Calculated properties

* Ba3Pd4Cu4 [I-43m]: r2SCAN unsigned quadrupole coupling constant (QCC) of Pd 170 MHz, highest-frequency Pd NQR line 51.1 MHz, EFG tensor eigenvalue V$_{zz}$ for Cu -5.89 ×10²¹ V/m², Cu-site field-gradient asymmetry parameter 0.00, unsigned quadrupole coupling constant (QCC) of Cu 31.3 MHz, highest-frequency Cu NQR line 15.7 MHz
* Sn$_{2}$GaPd$_{4}$Ca [R-3m, No. 166]: r2SCAN (ρλ)_max (worst transport axis) 18.7 ×10⁻¹⁶ Ω m²
* AgPtMgSc [F-43m, No. 216]: r2SCAN spectral reflectance R(λ) at 450 nm 42 %, spectral reflectance R(λ) at 550 nm 45 %, spectral reflectance R(λ) at 633 nm 53 %, spectral reflectance R(λ) at 650 nm 56 %
* Sn$_{2}$Au$_{15}$Ba$_{2}$ [R-3m, No. 166]: r2SCAN average net Bader charge per Ba atom 1.40 e, average net Bader charge per Au atom -0.24 e, average net Bader charge per Sn atom 0.44 e
* Sr$_{3}$AsN [Imma, No. 74]: HSE06 calculated band gap E$_{g}$ 1.5 eV
* HfNa$_{2}$Cl$_{6}$ [R-3, No. 148]: r2SCAN+rVV10 DOS effective mass m$_{d}$* of the conduction band 12 mₑ, effective conduction band density of states (300 K) 1e+21 cm⁻³, CB1–CB2 separation 0.01 eV, hole mass 1.7 mₑ, m*$_{DOS}$,h 2.2 mₑ, effective valence band density of states (300 K) 7.9e+19 cm⁻³
* Pd2CuZn6 [P6/mmm]: r2SCAN EFG tensor eigenvalue V$_{zz}$ for Pd -8.01 ×10²¹ V/m², Pd-site field-gradient asymmetry parameter 0.00, unsigned quadrupole coupling constant (QCC) of Pd 128 MHz, highest-frequency Pd NQR line 38.3 MHz, EFG tensor eigenvalue V$_{zz}$ for Cu -1.25 ×10²¹ V/m², Cu-site field-gradient asymmetry parameter 0.00
* Ra$_{3}$Li$_{4}$As$_{4}$ [Immm, No. 71]: r2SCAN+rVV10 calculated lowest direct bandgap 0.37 eV, calculated E$_{g}$^SOC 0.33 eV
* KUBr6 [Cc]: HSE06 calculated band gap E$_{g}$ 2.9 eV
* Ba2PuPoO6 [C2/m]: r2SCAN calculated band gap E$_{g}$ 0.8 eV
* CrVB [Cmcm, No. 63]: r2SCAN spectral reflectance R(λ) at 450 nm 54 %, spectral reflectance R(λ) at 550 nm 58 %, spectral reflectance R(λ) at 633 nm 59 %, spectral reflectance R(λ) at 650 nm 59 %
* Rh$_{3}$MnHf$_{4}$ [P4/mmm, No. 123]: r2SCAN calculated band gap E$_{g}$ 0.0 eV